DFT results

Q: What does SevenNet-0 (machine-learned potential) give for LaBiAl2O6 [P4/mmm]?
A: The volume is 10.9 Å³/atom.

Q: What does GGA-PBE give for TiSe2 [P42/nmc] (at 4 GPa)?
A: The density of states at the Fermi level is 0.099 states/eV per atom.

Q: What does DFT-LDA give for SnSi6C7 [R3m]?
A: The calculated smallest direct gap is 2.349 eV.

Task: estimate the PBE+D3(BJ) result for B3 AlP (-1.6% (001) biaxial strain).
Answer: mean electron effective mass 0.32 m_e

Task: estimate the GGA-PBE result for NiAs-type CrTe [P63/mmc] (sheared by +3.6% between the [1-100] and [0001] axes).
Answer: density of states within about 0.2 eV of the Fermi level 0.561 states/eV per atom, spin polarisation near the Fermi level 42.41 %, largest spin moment on one atom 3.363 μB, energy relative to the unstrained cell 2.703 meV/atom and shear stress 1.020 GPa
Measurements on unstrained CrTe (NiAs type, P63/mmc) find an ordered moment of 2.45 μB (for Cr).

Q: What does r2SCAN meta-GGA give for Zn4SSe3 [Cc]?
A: The formation energy is -0.87 eV/atom.

Q: What does r2SCAN meta-GGA give for Si3As4 [Fd-3m]?
A: The formation energy is 0.14 eV/atom.

Task: estimate the GGA-PBEsol result for CuAu-ordered InGaSb2 [P-4m2] (remark: doubtful: the k-mesh, or the interpolation on it, may be too coarse).
Answer: shear modulus (Hill average) 22.64 GPa, Young's modulus (Hill average) 58.27 GPa, elastic constant C11 76.49 GPa, elastic constant C12 26.32 GPa, Poisson's ratio (Hill average) 0.287 and Vickers hardness (empirical estimate) 3.419 GPa

Task: estimate the r2SCAN meta-GGA result for Ti3V2Si3 [P63/mcm] (+1.5% (10-10) biaxial strain).
Answer: lattice constant c 4.999 Å, density 4.705 g/cm³, mean distance to the nearest neighbour 2.535 Å, shortest distance from Ti to its first shell of neighbours 2.536 Å, longest distance from Ti to its first shell of neighbours 3.181 Å and strain normal to the (10-10) plane -0.978 %

Task: estimate the rVV10 result for AlB5N6 [P-6m2].
Answer: lattice constant a 2.653 Å, lattice constant c 19.91 Å, density 2.259 g/cm³ and mean distance to the nearest neighbour 1.531 Å

Task: estimate the r2SCAN meta-GGA result for Ga5AlAs6 [R3] (+3.6% (0001) biaxial strain).
Answer: volume 24.2 Å³/atom

Task: estimate the HSE06@PBE result for Cd2SSe [P3m1] (+1.5% strain along [0001], no Poisson relaxation).
Answer: calculated smallest direct gap 1.401 eV